AlBP2 (P-3m1), under 8 GPa pressure / DFT (LDA) / D(E) averaged from about 0.2 eV below to about 0.2 eV above EF 0.279 states/eV per atom
AuZr3 (Pm-3n), in the Ta3Au lattice / DFT-PBEsol / D(E) averaged from about 0.2 eV below to about 0.2 eV above EF 0.911 states/eV per atom
ordered W0.5Mo0.5N (Pmm2), +4.5% [001]/[100] shear strain / DFT-r2SCAN / D(E) averaged from about 0.2 eV below to about 0.2 eV above EF 0.509 states/eV per atom
half-Heusler SnCuMg / DFT-PBEsol / D(E) averaged from about 0.2 eV below to about 0.2 eV above EF 0.334 states/eV per atom / Fermi-surface average of vF 10.32 10⁵ m/s